First-principles data

hexagonal intermetallic LaRh2(10-10) (No. 194), slab thickness = 13.9 Å by DFT-r2SCAN → work function 2.67 eV
NiAs-type ScTe (P63/mmc), (11-20) surface, 10.1 Å film by DFT-PBEsol → work function 3.39 eV
ThCr2Si2-type BaRu2As2(101), slab thickness = 11.8 Å by DFT-r2SCAN → work function 4.19 eV
tetragonal intermetallic Co4NiIn5(110) (No. 123), slab thickness = 6.5 Å by DFT-PBEsol → work function 4.60 eV
SrScHfPt2, (100) film, about 9 Å thick, with Au for the outermost Pt by BEEF-vdW → work function 3.68 eV
Mo2CrRuN4 (P3m1), (11-20) surface, 7.0 Å film by DFT-r2SCAN → work function 4.40 eV
intermetallic RuAgCu2, (11-20) thin film, thickness of about 8 Å, with substitution of the outermost Ag by Mg by HISS (remark: doubtful) → work function 3.69 eV
YAuCuIn, (110) film, about 10 Å thick, with Cd for the outermost Au by MGGAC → work function 4.24 eV